Within HSE06 on r2SCAN geometries, an O atom (bonded to 1 In, 1 Ga and 1 Zn at 1.83 to 2.13 Å) in melt-quenched amorphous InGaZnO₄ (quench rate 270 K/ps) (non-defective cell, melt-quench realization 1) (remark: such values missed their lab check; a learned potential made the glass) is found to have a ¹⁷O quadrupolar coupling constant C_Q of 5.42 MHz. A C atom (bonded to 3 H and Ga; one of 3 alike) of intact adsorbed GaMe3 on silicon (100) surface (2×1) whose dimers each carry one hydrogen atom and one OH group, with all the groups on the same side of the row (coverage 0.85 × 10¹⁴ cm⁻²) was studied in PBEsol ΔSCF on r2SCAN+rVV10 geometries (remark: not checked against measurements), where its C 1s XPS chemical shift vs. gas-phase Ga(CH3)3 (C bonded to 3 H and Ga) equals -2.02 eV. the Si(CH₃)₃* fragmentation step giving Si(CH₃)₂* + CH₃* on an Ru(0001) slab was studied in rev-vdW-DF2 (remark: this method missed its lab check), where its intrinsic activation energy of the surface step, from the adsorbed reactant equals 0.17 eV. (benzene)(1,3-cyclohexadiene)ruthenium adsorbed on a full inhibitor layer of (dimethylamino)trimethylsilane (bound by SiMe3(NMe2) + H* → SiC3H9* + C2H7N; 0.7 per nm²) on methylated amorphous SiO₂ with 2.8 × 10¹⁴ Si-CH₃/cm² and 1.4 × 10¹⁴ OH/cm² (SiOCH model) (A = 1.45 nm² per cell) was studied in transition-state theory on HSE06-D3(BJ)//r2SCAN+rVV10 (remark: not checked against measurements; one patch of a glass that a learned potential made; the slab may have a lower form; with estimated vibrations), where its Arrhenius activation energy for molecular desorption (250 °C) equals 0.63 eV, its log10[k_des,mol (s⁻¹)] at 150 °C equals 10.4, its log10[k_des,mol (s⁻¹)] at 250 °C equals 11.9 and its log10[k_des,mol (s⁻¹)] at 350 °C equals 12.8.